Calculated properties

Within DFT (PBEsol), Ni substituting for Mn (next to 6 Mn and 8 V) in V2Mn3Al (space group P4/mmm) (1 in 12) is found to have a density of states within about 0.4 eV of the Fermi level of 0.910 states/eV per atom, a spin polarisation near the Fermi level of -37.46 %, a net spin moment of the cell of 4.625 μB and a largest spin moment on one atom of 1.035 μB.

Substitutional H on the C site (H_{C}) (site 1 of 3) in Hf3Zr2C3N2 (space group Cm) (1 out of 9) was studied in SCAN+rVV10, where its density of states within about 0.4 eV of the Fermi level equals 0.215 states/eV per atom.

Within DFT (PBEsol), substitutional N on the C site (N_{C}) in SrHfB2C2 (space group P-3m1) (1 out of 8) is found to have a density of states within about 0.4 eV of the Fermi level of 0.229 states/eV per atom.

Within r²SCAN+SOC, Y3AlC3 (space group Pmma) is found to have a density of states within about 0.4 eV of the Fermi level of 0.289 states/eV per atom.